the reaction Ru(dmbd)(CO)* → Ru(dmbd)* + CO* on Ru(0001) (dmbd: 2,3-dimethylbutadiene) was studied in r2SCAN+rVV10//rev-vdW-DF2 (remark: the same calculation in rev-vdW-DF2 missed its lab check), where its activation barrier from the adsorbed reactant equals 0.36 eV.
Within optB88-vdW//rev-vdW-DF2, the splitting of surface-bound MoI into adsorbed molybdenum and iodine atoms on Mo(111) (remark: the same calculation in rev-vdW-DF2 missed its lab check) is found to have an activation barrier from the adsorbed reactant of 0.22 eV.